Calculated properties

[r²SCAN] BaCa2Cd4Zn2P6 in C2/m: ratio of the r2SCAN band gap to the average electron effective mass = 5.2 eV/mₑ